First-principles data

gas-phase dissociation GaMe(NMe3) → Ga(NMe3) + CH3 by PBE0-D3(BJ)//ωB97X-D3(BJ) (remark: not checked against measurements) => 0 K bond dissociation energy 2.54 eV
reaction chd* → cyclo[CH2CHCHCHCHCH]* + H* on Ru(0001) precovered with 9.8 O per nm², 1.02 nm² cell, chd: 1,3-cyclohexadiene by harmonic transition-state theory on RPBE//rev-vdW-DF2 (remark: any barrier to entering the layer is left out) => log10 of the reactive sticking probability at 300 °C, assuming no blocking by the layer -15.1
AlN, V_N defect, charge -2, spin 1/2, about Cs symmetry, nucleus: Al with 3 N at 2.02 to 2.04 Å, with the most spin by PBEsol on HSE06 geometries => ²⁷Al nuclear quadrupole coupling constant (NQCC) 3.11 MHz, Voronoi spin population of the atom 0.202 electrons
regular B-N bond near the interface of h-BN on monolayer WSe2, 1.9 Å into the h-BN from interface 1, total charge 0, reaction: among the atoms of B-N + H2, a step that breaks H-H and forms B-H and N-H by r2SCAN+rVV10 (remark: one path at one site in one model; may include a change elsewhere in the stack; not checked against measurements) => energy of the initial state with respect to the neutral site plus free H₂ 1.28 eV, FS energy referenced to the separated reactants, neutral site and gas-phase H₂ 2.63 eV
the aqueous cleavage of the As-O bond of As(OH)2-OAs(OH)2 (a cluster model of the native oxide of a III-V compound of As) by H2O2 (keeping its O-O bond), 3 further explicit waters, etchant at 1 mol/L, direct path with no adduct by B3LYP-D4/C-PCM (remark: this method missed its lab check; a lower path may exist) => free energy difference at 25 °C between the two points that fix the ωB97M-V barrier (upper minus lower) 75.1 kJ mol⁻¹
lanthanum-doped wurtzite Al₀.₆₇Sc₀.₃₃N (16.7% of cation sites), stress-free, one quasi-random Al24Sc16La8N48 cell, lowest unconstrained path found for polarization reversal in 48 formula units by HSE06 on r2SCAN+rVV10 geometries => computed band gap Eg (at the transition state) 3.31 eV
low-density amorphous InGaZnO₄ (5.24 g/cm³), H atom (neighbours Zn at 1.74 Å (which has 3 O), In at 1.94 Å (3 O); nearest O at 3.05 and 3.08 Å) at an O vacancy holding one H (charge 0; as H on metal; the missing O was bonded to 2 In and 2 Zn; nearest metals In at 1.8 Å, In at 2.2 Å, Zn at 2.3 Å, Zn at 2.5 Å and Ga at 4.0 Å) by LAK on r2SCAN geometries (remark: not checked against measurements; a learned potential made the glass; this form is never the stable one in HSE06) => isotropic hyperfine constant A_iso of ¹H 147 MHz, smallest-magnitude principal value of the ¹H hyperfine tensor 144 MHz, middle eigenvalue of the ¹H hyperfine matrix (ordered by magnitude) 146 MHz, principal hyperfine parameter Aii of ¹H (largest in magnitude) 151 MHz
4H-SiC, Al_Si–C_Si pair, 4H polytype, charge -1, C1 symmetry, local vibrational mode: the 2nd highest of 3, in a phonon gap by r2SCAN => fractional contribution to the mode kinetic energy from one C neighbor 1.69 Å from the defect's C 0.29, fractional contribution to the mode kinetic energy from one C neighbor 1.68 Å from the defect's C 0.25, KE(defect C)/KE(mode) 0.14, fractional contribution to the mode kinetic energy from one C neighbor 1.71 Å from the defect's C 0.05
O vacancy with added 2 H near the interface of Al2O3 on Si(001), 0.2 Å into the amorphous Al2O3 from interface 1, the upper (001) face of Si against Al2O3 by HSE06 (remark: one site in one model; not checked against measurements) => energy of passivation with H₂ molecules as the source or sink of atoms (EF midway between the Si VBM and CBM, negative if exothermic) -0.30 eV
SF₆ on am-SiO₂ with a surface Si-CH₃ concentration of 4.1×10¹⁴ cm⁻², coverage 0.69 per nm², intact by r2SCAN+rVV10 (remark: not checked against measurements; one small patch, and a learned potential made the glass) => adsorption energy E_ads (negative = exothermic) -0.39 eV
Mo(110) with 0.9 F/nm² on the terrace, etch step *Mo + *F → MoF(g) (the Mo is an adatom, and takes F from the terrace), 1.12 nm² cell by transition-state theory on rev-vdW-DF2//r2SCAN+rVV10 (remark: not checked against measurements; a higher saddle may lie on the way; the products lie above the transition state) => log10 of the first-order rate constant k (s⁻¹) for crossing the barrier at 25 °C 6.1, log10 of the first-order rate constant k (s⁻¹) for crossing the barrier at 250 °C 9.1, log10 of the first-order rate constant k (s⁻¹) for crossing the barrier at 600 °C 10.7
gas-phase electron-impact dissociative ionization e + SO₂Cl → SOCl⁺ + O + 2e by CCSD(T)//ωB97X-D3(BJ) (remark: not checked against measurements) => thermodynamic energy threshold E_thr at 0 K 13.05 eV